First-principles data

1. 2×1-reconstructed (100) face of silicon with each row consisting of identically oriented NH2–Si–Si–H dimers, band of the Si-N stretch of NH2 bonded to Si (mixed with the motion of the slab's own bonds; one mode per cell) at the reacting site after the step N-H* + MoO2Cl2 → N-MoO2Cl* + HCl, 1.2 nm² cell: rev-vdW-DF2 (remark: not checked against measurements; the product may have lower forms) infrared intensity per cell for polarization perpendicular to the surface 0.9 km/mol
2. α-cristobalite SiO2(101) surface with 4.9 single silanol groups per nm², band of the bend of CH bonded to two C and Hf (the 2nd highest in wavenumber of 6 such; one mode per cell) at the reacting site after the step O-Hf(C5H5)(NMe2)2* → O-HfH(C5H5)(NMe2)* + MeN=CH2 (earlier: HfCp(NMe2)3 binds at O-H and loses NMe2 as HNMe2), 1.6 nm² cell: GGA-PBEsol (remark: not checked against measurements; the product may have lower forms; rough, from few k-points) integrated IR absorption intensity per cell, summed over both in-plane polarisations 0.5 km/mol